Computed values

BaPbZn2O2S2 [P3m1] / rev-vdW-DF2 (remark: doubtful) / mean distance from the Ba site to its 3 nearest neighbours 2.468 Å